Task: estimate the hybrid DFT (HSE06) result for a Re dopant on a Ga site in gallium nitride (GaN) (charge +2, spin 1, about C3v symmetry, nucleus: Ga with 4 N at 1.93 to 2.03 Å, 3.27 Å from the atom with the most spin, mean of 3 alike).
Answer: ⁶⁹Ga quadrupole coupling constant 26.6 MHz, EFG asymmetry (V$_{xx}$ − V$_{yy}$)/V$_{zz}$ 0.01, Voronoi spin population of the atom 0.013 electrons, atomic s spin population ρ$_{s}$ (PAW sphere) 0.003 electrons, spin-up minus spin-down p occupation in the atom's PAW sphere 0.009 electrons and integrated d spin density inside the atomic PAW sphere 0.003 electrons

Task: estimate the PBEsol on HSE06 geometries result for an Os dopant on a Ga site in β-gallium oxide (space group No. 12) (charge +1, spin 1, on the Ga site with 6 O at a mean 2.00 Å, about Cs symmetry, nucleus: Ga with 4 O at 1.82 to 1.90 Å, 3.36 Å from the atom with the most spin).
Answer: ⁶⁹Ga quadrupole coupling constant 21.0 MHz and Voronoi spin population of the atom 0.008 electrons

Task: estimate the PBEsol on HSE06 geometries result for a Tc dopant on a Ga site in monoclinic IGZO (InGaZnO$_{4}$) (space group No. 10) (Ga and Zn ordered in rows, charge 0, spin 2, about Cs symmetry, nucleus: Ga with 5 O at 1.84 to 2.23 Å, 3.41 Å from the atom with the most spin, mean of 2 alike).
Answer: ⁶⁹Ga quadrupole coupling constant 14.0 MHz and Voronoi spin population of the atom 0.017 electrons

Task: estimate the r2SCAN on HSE06 geometries result for a C dopant on an O site paired with a Ga dopant on a Hf site in ordered Hf$_{0.5}$Zr$_{0.5}$O$_{2}$ (space group No. 7) (polar orthorhombic phase, Hf and Zr in alternate (001) planes, charge 0, spin 1/2, on the O site with 2 Hf and 1 Zr at a mean 2.11 Å, about C1 symmetry, nucleus: Ga with 3 O at 1.83 to 1.97 Å and 1 C at 1.90 Å, part of the defect, 1.9 Å from the atom with the most spin) (remark: this charge is never the stable one).
Answer: ⁶⁹Ga quadrupole coupling constant -73.1 MHz and Voronoi spin population of the atom 0.007 electrons

Q: What does hybrid DFT (HSE06) give for a Ga dopant on a Si site paired with a Li interstitial defect in low quartz (silica) (charge +1, spin 1/2, about C1 symmetry, nucleus: Ga with 4 O at 1.74 to 1.93 Å and 1 Li at 2.63 Å, part of the defect, 1.93 Å from the atom with the most spin) (remark: HSE06, which gave the structure, may spread the hole too far)?
A: The ⁶⁹Ga quadrupole coupling constant is -44.4 MHz, the EFG asymmetry (V$_{xx}$ − V$_{yy}$)/V$_{zz}$ is 0.78, the Voronoi spin population of the atom is -0.005 electrons, the atomic s spin population ρ$_{s}$ (PAW sphere) is -0.004 electrons, the spin-up minus spin-down p occupation in the atom's PAW sphere is -0.009 electrons and the integrated d spin density inside the atomic PAW sphere is 0.004 electrons.